Compound & Case & Theory & Remark & Result \\
\hline
amorphous SiO2 with 4.1 OH per nm² & reaction O-H* + GaCl3 → O-GaCl2* + HCl at a full inhibitor layer of (dimethylamino)trimethylsilane (bound by SiMe3(NMe2) + H* → SiC3H9* + C2H7N; 2.8 per nm²), 1.45 nm² cell & r²SCAN+rVV10 & includes a rearrangement of the surface; one patch of a glass that a learned potential made; the slab has a lower form & Bader atomic charge of the O atom taking part in the reaction, at the transition state -1.46 e; Bader atomic charge of the H atom taking part in the reaction, at the transition state 0.53 e; Bader atomic charge of the Ga atom taking part in the reaction, at the transition state 1.79 e; Bader atomic charge of the Cl atom taking part in the reaction, at the transition state -0.61 e \\
amorphous HfO2 with 6.7 OH per nm² & reaction Hf(NMe2)4 → HfC8H24N4(H)* (in which the surface's O-H bond parts, with what it took from the surface in brackets; Hf(NMe2)4 = tetrakis(dimethylamido)hafnium) at a full inhibitor layer of HCOOH (bound by HCOOH + OH* → CHO2* + H2O; 6.7 per nm²), less one molecule per cell,, 1.19 nm² cell & r²SCAN+rVV10 & an unconfirmed saddle; one patch of a glass that a learned potential made & Bader atomic charge of the O atom taking part in the reaction, at the transition state -1.30 e; Bader atomic charge of the H atom taking part in the reaction, at the transition state 0.59 e; Bader atomic charge of the N atom taking part in the reaction, at the transition state -1.25 e \\
amorphous Al2O3 with 7.2 OH per nm² & reaction O-[C5H10F3Si]* + MoCl5 → O-MoCl4* + [C5H10F3Si]Cl at a full inhibitor layer of (dimethylamino)dimethyl(3,3,3-trifluoropropyl)silane (bound by SiMe2(C2H4CF3)(NMe2) + H* → SiC5H10F3* + C2H7N; 1.8 per nm²), 1.11 nm² cell & r²SCAN+rVV10 & an unconfirmed saddle; one patch of a glass that a learned potential made; other bonds change too; the slab has a lower form & Bader atomic charge of the O atom taking part in the reaction, at the transition state -1.49 e; Bader atomic charge of the Si atom taking part in the reaction, at the transition state 3.04 e; Bader atomic charge of the Mo atom taking part in the reaction, at the transition state 2.07 e; Bader atomic charge of the Cl atom taking part in the reaction, at the transition state -0.45 e \\